DFT results

r²SCAN run on K3PtF7 [P4/mbm] finished: mean net atomic charge of K from Bader analysis = 0.91 e, mean net atomic charge of Pt from Bader analysis = 2.00 e, mean net atomic charge of F from Bader analysis = -0.67 e
r²SCAN run on Rh3Bi2As [Cmc21] finished: mean net atomic charge of Rh from Bader analysis = -0.32 e, mean net atomic charge of Bi from Bader analysis = 0.47 e, mean net atomic charge of As from Bader analysis = 0.04 e
r²SCAN run on BaPd8O16 [Pc] finished: mean net atomic charge of Ba from Bader analysis = 1.72 e, mean net atomic charge of Pd from Bader analysis = 1.46 e, mean net atomic charge of O from Bader analysis = -0.84 e
r²SCAN run on Rb2Zn3BeF12 [#166] finished: mean net atomic charge of Rb from Bader analysis = 0.94 e, mean net atomic charge of Zn from Bader analysis = 1.68 e, mean net atomic charge of Be from Bader analysis = 1.81 e, mean net atomic charge of F from Bader analysis = -0.73 e
r2SCAN+rVV10 run on LaAlSe3 [#12] finished: mean net atomic charge of La from Bader analysis = 1.89 e, mean net atomic charge of Al from Bader analysis = 2.23 e, mean net atomic charge of Se from Bader analysis = -1.37 e
r2SCAN+U run on Cs2U3(HPO3)4(PO4)2 [#12] finished: mean net atomic charge of Cs from Bader analysis = 0.92 e, mean net atomic charge of U from Bader analysis = 2.80 e, mean net atomic charge of H from Bader analysis = -0.59 e, mean net atomic charge of P from Bader analysis = 3.74 e, mean net atomic charge of O from Bader analysis = -1.52 e
r2SCAN+rVV10 run on BaPbSn2Se4 [#10] finished: mean net atomic charge of Ba from Bader analysis = 1.40 e, mean net atomic charge of Pb from Bader analysis = 0.90 e, mean net atomic charge of Sn from Bader analysis = 0.95 e, mean net atomic charge of Se from Bader analysis = -1.05 e
r²SCAN run on Pd7InAs2 [#139] finished: mean net atomic charge of Pd from Bader analysis = -0.16 e, mean net atomic charge of In from Bader analysis = 0.84 e, mean net atomic charge of As from Bader analysis = 0.14 e
r²SCAN run on Mn7GaN2 [P4/mmm] finished: mean net atomic charge of Mn from Bader analysis = 0.56 e, mean net atomic charge of Ga from Bader analysis = -0.60 e, mean net atomic charge of N from Bader analysis = -1.67 e
r2SCAN+rVV10 run on SnGeTe3 [P-31m] finished: mean net atomic charge of Sn from Bader analysis = 0.73 e, mean net atomic charge of Ge from Bader analysis = 0.32 e, mean net atomic charge of Te from Bader analysis = -0.35 e
r²SCAN run on ZrPd9Bi2 [#123] finished: mean net atomic charge of Zr from Bader analysis = 1.83 e, mean net atomic charge of Pd from Bader analysis = -0.34 e, mean net atomic charge of Bi from Bader analysis = 0.61 e
r2SCAN+rVV10 run on BaAu2BiP [#11] finished: mean net atomic charge of Ba from Bader analysis = 1.37 e, mean net atomic charge of Au from Bader analysis = -0.48 e, mean net atomic charge of Bi from Bader analysis = -0.03 e, mean net atomic charge of P from Bader analysis = -0.37 e
r²SCAN run on wurtzite-stannite Cu2HgSiSe4 finished: mean net atomic charge of Cu from Bader analysis = 0.43 e, mean net atomic charge of Hg from Bader analysis = 0.44 e, mean net atomic charge of Si from Bader analysis = 2.09 e, mean net atomic charge of Se from Bader analysis = -0.85 e
r²SCAN run on Sc4InBiO [#63] finished: mean net atomic charge of Sc from Bader analysis = 1.41 e, mean net atomic charge of In from Bader analysis = -2.17 e, mean net atomic charge of Bi from Bader analysis = -1.92 e, mean net atomic charge of O from Bader analysis = -1.55 e
r2SCAN+rVV10 run on HgP15 [#2] finished: mean net atomic charge of Hg from Bader analysis = 0.17 e, mean net atomic charge of P from Bader analysis = -0.01 e
r²SCAN run on Co4Si [#2] finished: mean net atomic charge of Co from Bader analysis = -0.03 e, mean net atomic charge of Si from Bader analysis = 0.10 e